DFT results

DFT (r2SCAN) run on MgIn3Ru4O16 [P2] finished: density = 6.24 g/cm3, energy above the convex hull of competing phases = 27 meV/atom, cohesive energy (E_coh) = 4.74 eV per atom, total DOS at the Fermi energy = 0.14 per eV per atom
DFT (r2SCAN) run on Cu6AlGe [Pmm2] finished: density = 8.18 g/cm3, energy above the convex hull of competing phases = 16 meV/atom, cohesive energy (E_coh) = 3.94 eV per atom, total DOS at the Fermi energy = 0.28 per eV per atom
r2SCAN+rVV10 run on Er2TeS2 [Immm] finished: density = 6.07 g/cm3, energy above the convex hull of competing phases = 6 meV/atom
r2SCANh run on Ba7HoCu16O16 [I-42m] finished: density = 6.22 g/cm3, energy above the convex hull of competing phases = 81 meV/atom
r2SCAN+rVV10 run on Ba3Pt4Sb4 [Immm] finished: density = 10.01 g/cm3, energy above the convex hull of competing phases = 190 meV/atom, cohesive energy (E_coh) = 4.65 eV per atom, total DOS at the Fermi energy = 0.39 per eV per atom
DFT (r2SCAN) run on Ti3Se4 [P63/m] finished: density = 5.00 g/cm3, energy above the convex hull of competing phases = -31 meV/atom, cohesive energy (E_coh) = 4.82 eV per atom, total DOS at the Fermi energy = 0.38 per eV per atom
r2SCAN+rVV10 run on Ag2GaAlTe4 [I-4] finished: density = 5.66 g/cm3, energy above the convex hull of competing phases = 1 meV/atom, cohesive energy (E_coh) = 3.24 eV per atom
DFT (r2SCAN) run on HfTaB3 [Cmcm] finished: density = 12.51 g/cm3, energy above the convex hull of competing phases = 18 meV/atom, cohesive energy (E_coh) = 7.55 eV per atom, total DOS at the Fermi energy = 0.14 per eV per atom
r2SCAN+rVV10 run on NaSn(HPO4)F [P21/c] finished: density = 3.72 g/cm3, energy above the convex hull of competing phases = -15 meV/atom, cohesive energy (E_coh) = 4.69 eV per atom
DFT (r2SCAN) run on Gd3InO6 [R-3] finished: density = 7.53 g/cm3, energy above the convex hull of competing phases = 8 meV/atom, cohesive energy (E_coh) = 6.40 eV per atom
DFT (r2SCAN) run on HgZnS2 [I-42d] finished: density = 6.09 g/cm3, energy above the convex hull of competing phases = 22 meV/atom, cohesive energy (E_coh) = 2.55 eV per atom
r2SCAN+rVV10 run on CaMg8Ga4 [I4/mmm] finished: density = 3.16 g/cm3, energy above the convex hull of competing phases = 46 meV/atom, cohesive energy (E_coh) = 2.39 eV per atom, total DOS at the Fermi energy = 0.34 per eV per atom
DFT (r2SCAN) run on NaAgGeO3 [P212121] finished: density = 4.83 g/cm3, energy above the convex hull of competing phases = 55 meV/atom, cohesive energy (E_coh) = 4.13 eV per atom
DFT (LDA) run on ZrNb3C [Pnma] finished: density = 8.22 g/cm3, energy above the convex hull of competing phases = 243 meV/atom, total DOS at the Fermi energy = 0.71 per eV per atom
DFT (r2SCAN) run on Ca15Ti16O48 [Pm], no spin finished: density = 3.97 g/cm3, cohesive energy (E_coh) = 6.43 eV per atom, total DOS at the Fermi energy = 0.416 per eV per atom
DFT (r2SCAN) run on Y2Au3Al5 [Ibam] finished: density = 7.75 g/cm3, energy above the convex hull of competing phases = 7 meV/atom, cohesive energy (E_coh) = 4.38 eV per atom, total DOS at the Fermi energy = 0.36 per eV per atom